First-principles data

VAg₂RbO₄ in I4̄2m by r²SCAN → computed smallest valence-to-conduction band separation at the same k-point 1.79 eV
SbAsO₂F₂ in P1̄ by HSE06 → computed smallest valence-to-conduction band separation at the same k-point 4.95 eV
AuKBr₂ in I4/mcm by HSE06 → computed smallest valence-to-conduction band separation at the same k-point 4.05 eV
CuNaO in I4/mmm by r²SCAN → computed smallest valence-to-conduction band separation at the same k-point 1.73 eV